DD-PBE0 on HSE06 geometries gives a Hg atom occupying a Mg lattice site (Hg$_{Mg}$) in MgO (magnesium monoxide) (Fm$\bar{3}$m) (charge: -1 e, spin state: S = 1/2, approximate point group: m-3m (O$_h$)) a summed spin population Σρ(Hg) of 0.34 electrons, a summed spin population Σρ(Mg) of 0.11 electrons and a summed spin population Σρ(O) of 0.55 electrons. PBEsol on HSE06 geometries gives a Hg atom occupying an In lattice site (Hg$_{In}$) in cubic diindium trioxide (S = 1/2 center of charge 0 and roughly C2 symmetry, on the In site coordinated by 6 O at 2.19 Å on average) a summed spin population Σρ(Hg) of 0.21 electrons, a summed spin population Σρ(In) of -0.01 electrons and a summed spin population Σρ(O) of 0.80 electrons.